First-principles data

Formula; Case; Method; Remark; Result
unsupported 8-cation-layer (111) slab cleaved from ferroelectric o-Hf0.5Zr0.5O2 (Pca21); polar axis c, Hf and Zr in alternate planes, with 4 H2O taken up on each face and 1 × (H⁺ taken off on the positive face and H⁺ added on the negative face) per 45 Å² cell; r²SCAN+rVV10; not checked against measurements; "average cation–OH bond length for 2-fold coordinated OH on the positive polar surface 2.27 Å; average QTAIM charge of OH with 2 cation neighbors at the surface with positive polarization charge -0.70 e; average cation–OH bond length for 3-fold coordinated OH on the positive polar surface 2.27 Å; average QTAIM charge of OH with 3 cation neighbors at the surface with positive polarization charge -0.68 e; average bond length of H2O coordinated to 1 cation on the positively polarized surface 2.35 Å; Bader charge averaged over H2O species bonded to 1 cation at the surface with positive bound charge 0.01 e"
m-HfO2 (-111) slab in vacuum (P21/c, 5 cation layers); with 1 HCl taken up on each face per 44 Å² cell; r²SCAN+rVV10; not checked against measurements; "mean surface M–(μ_2-OH) distance 2.15 Å; average q_Bader of surface OH bound to 2 cations -0.67 e"